First-principles data

Task: estimate the DFT-LDA result for cubic TaMnPtAl [F-43m].
Answer: volume 14 A^3/atom

Task: estimate the MACE-MPA-0 (machine-learned potential) result for Ta3Pt3Ge2Si [P-6].
Answer: formation energy per atom -0.5 eV/atom

Task: estimate the DFT (PBEsol) result for monoclinic PdPt3O3Te [Pm].
Answer: average nearest-neighbor distance at the 4-coordinate O site 2.122 angstrom

Task: estimate the DFT (r2SCAN) result for hexagonal ordered Sn0.25Si0.25Ge0.5 [P63mc] (+1.6% biaxial strain in the (0001) plane).
Answer: calculated bandgap energy 0.0 eV